Calculations on diffusion of the pair of substitutional Al and a vacancy on Ti sites along the Σ3 (112)[1-10] symmetric tilt grain boundary in rock-salt TiN with PBEsol (remark: not checked against measurements) yield a segregation energy from the same defect in bulk TiN (negative if bound) of -0.66 eV.